{"formula": "gaseous Zr(NMe2)4(NH2Me)", "xc": "PBE0-D3(BJ)", "dipole moment [D]": 3.80, "HOMO energy [eV]": -5.08, "calculated HOMO-LUMO gap [eV]": 4.58, "zero-point energy [kJ/mol]": 1026.5, "standard entropy at 298 K [J/(mol K)]": 699, "harmonic wavenumber of the strongest infrared band [cm-1]": 2946}
{"formula": "Σ37 (743)[-111] symmetric tilt grain boundary in fcc Rh", "xc": "RPBE", "remark": "the same calculation in r2SCAN missed its lab check", "grain boundary energy [J/m²]": 1.248}
{"formula": "an isolated pair of neutral Ca and Fe atoms", "case": "lowest electronic state found, head-on collision, by centre-of-mass energy", "xc": "scalar-relativistic ωB97M-V", "remark": "not checked against measurements", "distance of closest approach (at 1000 eV) [Å]": 0.4988, "distance of closest approach (at 3000 eV) [Å]": 0.333}
{"formula": "Si(nPr)Cl3 adsorbed on β-Si3N4(0001) with 6.0 F and 6.0 NH per nm²", "case": "coverage 0.67 per nm², intact", "xc": "HSE06-D3//r2SCAN+rVV10", "remark": "not checked against measurements", "adsorption energy (negative if bound) [eV]": -0.61}
{"formula": "SiBr adsorbed on Si-terminated tetragonal MoSi2(112) precovered with 12.1 O per nm²", "case": "1.24 nm² cell", "xc": "rev-vdW-DF2", "remark": "this method missed its lab check on clean surfaces; the surface itself rearranges; the layer has a lower arrangement that the search missed; may include a further rebuilding of the surface", "formation energy (against SiH4(g), HBr(g) and H2(g)) [eV]": -0.35, "change in adsorption energy from the clean surface (positive if weaker) [eV]": 0.82}
{"formula": "α-V3S", "case": "DFT-r2SCAN optimised crystal structure", "xc": "r2SCAN + Boltzmann transport with a constant relaxation time", "remark": "this method missed its lab check on Hall coefficients for a constant mean free path", "ordinary weak-field Hall coefficient at 295 K (negative if electron-like) (field along a) [×10⁻¹⁰ m³/C]": -3.15, "ordinary weak-field Hall coefficient at 295 K (negative if electron-like) (field along c) [×10⁻¹⁰ m³/C]": -2.46, "ordinary weak-field Hall coefficient at 295 K (negative if electron-like) (averaged over directions) [×10⁻¹⁰ m³/C]": -2.92}
{"formula": "Ru(0001) (clean surface)", "case": "reaction Hf(OtBu)4 → Hf(OtBu)3* + OtBu* (Hf(OtBu)4 = tetrakis(tert-butoxo)hafnium) at a full inhibitor layer of 3-hexyne (bound by hexyne → C6H9* + ½ H2; 3.2 per nm²), less one molecule per cell,, lateral cell area 1.57 nm², under 10 Pa of gas", "xc": "transition-state theory on optB88-vdW//r2SCAN+rVV10", "remark": "not checked against measurements; from a constrained structure, not a true saddle; the inhibitors move aside, over an unknown barrier; with estimated vibrations", "log10 of the rate constant of the reaction from the adsorbed state in s⁻¹ (250 °C)": -19.0}
{"formula": "diamond cubic elemental silicon", "case": "H–vacancy complex (H_{i}–Vac_{Si}), charge 0, spin 1/2, about Cs symmetry, nucleus: Si with 4 Si at 2.35 to 2.36 Å, 3.81 Å from the atom with the most spin, mean of 2 alike", "xc": "hybrid DFT (HSE06)", "net spin on the atom (in its Voronoi cell) [electrons]": 0.037, "net s spin on the atom (in its PAW sphere) [electrons]": 0.003, "net p spin on the atom (in its PAW sphere) [electrons]": 0.013, "net d spin on the atom (in its PAW sphere) [electrons]": 0.001}
{"formula": "Ge_Ni defect 0.5 Å beneath the Ni/Si-terminated (111) surface of NiSi", "case": "axes chosen so that b < a < c", "xc": "RPBE on rescaled rev-vdW-DF2 geometries", "remark": "the same calculation in rev-vdW-DF2 missed its lab check on pure metals; a host atom moved far off its site", "substitution energy (Ge taken from solid Ge, Ni returned to ferromagnetic solid Ni) [eV]": 0.82, "segregation energy (from the like site 4.0 Å deep, negative if this site is favored) [eV]": -2.05}
{"formula": "zinc-blende GeSi", "sg": "F-43m", "case": "K on Ge's site, with the pure elements as reservoirs", "xc": "rev-vdW-DF2 with HSE06 band edges", "remark": "not converged with the cell's size; not checked against measurements", "formation energy with Fermi level in mid gap [eV]": 3.93, "most stable charge with Fermi level in mid gap [e]": -1}
{"formula": "W–O bond cleavage in WO2(OH)-OWO2OH (WO3 cluster model) by HF2⁻ and NH4⁺ in aqueous solution", "case": "3 more waters included explicitly, 1 mol dm⁻³ etchant with its components already associated, metal first takes up the new ligand", "xc": "r2SCAN-D4/SMD//B3LYP-D4", "remark": "this method missed its lab check; includes the metal's uptake of water; the metal may hold too few waters; forms with a further bridge, which can be much lower, were left out", "Gibbs energy of the product complex relative to the separated reactants (25 °C) [kJ/mol]": -42.2}
{"formula": "amorphous indium gallium zinc oxide with an atomic ratio of In:Ga:Zn = 1:1:4", "case": "Zn atom (neighbours O at 1.91, 2.05, 2.05 and 2.07 Å; nearest metal Ga at 2.68 Å; 2.16 Å from the defect) at an O vacancy (charge +2; the missing O was bonded to 4 Zn; nearest metals Zn at 2.0 Å, Zn at 2.1 Å, Zn at 2.2 Å, Zn at 2.8 Å and Zn at 3.3 Å)", "xc": "HSE06 on r2SCAN geometries", "remark": "such values missed their lab check; a learned potential made the glass", "quadrupole coupling C_Q of ⁶⁷Zn [MHz]": 19.3, "field-gradient asymmetry η": 0.89}
{"formula": "bare Co(0001)", "case": "bis(ethylcyclopentadienyl)ruthenium adsorbed on a full inhibitor layer of ethanol (bound by EtOH → C2H5O* + ½ H2; 5.4 per nm²), less one molecule per cell,, 1.47 nm² cell, gas at 10 Pa", "xc": "transition-state theory on optB88-vdW//r2SCAN+rVV10", "remark": "not checked against measurements; the reference layer relaxed to a lower form; with estimated vibrations", "log10 of the equilibrium fractional coverage by the intact molecule, ignoring reactions (250 °C)": -7.7}
{"formula": "wurtzite zinc monoxide", "sg": "#186", "case": "H–vacancy complex (H_{i}–Vac_{Zn}), charge +1, spin 1, about Cs symmetry, nucleus: Zn with 4 O at 1.94 to 2.02 Å, 2.02 Å from the atom with the most spin, mean of 2 alike", "xc": "DD-PBE0 on HSE06 geometries", "remark": "the isotropic part lacks core polarization", "isotropic ⁶⁷Zn hyperfine coupling a [MHz]": -9.73, "axial ⁶⁷Zn hyperfine coupling b (A∥ = a + 2b) [MHz]": 1.23}
{"formula": "gas-phase reaction ZrCp2(OtBu)2 → ZrCp2(OH)(OtBu) + Me2C=CH2", "xc": "PBE0-D3(BJ)", "remark": "not checked against measurements", "activation enthalpy at 298 K (one step) [kJ/mol]": 245.4, "activation entropy at 298 K and 1 bar (one step) [J/(mol K)]": -5}
{"formula": "Mo/Ti3SiN4/Mo via interface, bcc (110) on both sides, with ≈10 Å of melt-quenched Ti3SiN4", "case": "energetically most favorable of 3 small supercell samples, bottom-to-top layer order, in-plane alignment with close-packed rows parallel", "xc": "RPBE", "remark": "the same calculation in r2SCAN missed its lab check; a learned potential made the glass", "rigid work of separation (at the weakest rigid cut) [J/m²]": 3.25, "relaxed work of separation (at the weakest rigid cut) [J/m²]": 2.03, "rigid work of separation (between the lower Mo and the Ti3SiN4) [J/m²]": 5.53, "rigid work of separation (between the Ti3SiN4 and the upper Mo) [J/m²]": 4.55}